Compound & System & Method & Remark & Cl 2p3/2 CLS vs. Al-bonded Cl in gas-phase AlCl₃ [eV] \\
\hline
dried amorphous SiO2, with strained, exposed Si and 1.4 free OH per nm² & Cl atom (bonded to Si of the surface) of reacted AlCl3 (split into AlCl2 (on O) and Cl (on Si)), coverage 0.69 per nm² & HSE06 ΔSCF on r2SCAN+rVV10 geometries & not checked against measurements; one small patch, and a learned potential made the glass; the surface is metastable, as it has a lower form; other products may be lower & -0.65 \\